First-principles data

calcium lanthanum plutonium nitride (Ca3La2PuN6) in C2/m, monoclinic | HSE06 | calculated direct band gap 1.68 eV
Fr2RbHgF6 in Fm-3m | r2SCAN | calculated direct band gap 0.23 eV | calculated energy gap including spin-orbit interaction 0.09 eV
bismuth cobalt vanadium oxide (BiCoVO5) in P-1, triclinic | HSE06 | calculated direct band gap 3.55 eV | calculated energy gap including spin-orbit interaction 3.40 eV
lead magnesium chromium oxide (PbMgCr2O8) in P-3m1, trigonal | r2SCAN | calculated direct band gap 2.58 eV | calculated energy gap including spin-orbit interaction 2.42 eV
Sr6PN2Cl3 in C2/m, monoclinic | r2SCAN+rVV10 | calculated direct band gap 1.96 eV
rubidium sodium osmium oxide (Rb3NaOs2O8) in P-3m1, trigonal | HSE06 | calculated direct band gap 2.53 eV
CaB2S4 in P2_1/c, monoclinic | HSE06 | calculated direct band gap 3.88 eV | calculated energy gap including spin-orbit interaction 3.88 eV
C19H16N2O4 in P1, triclinic | HSE06 | calculated direct band gap 3.00 eV | calculated energy gap including spin-orbit interaction 2.72 eV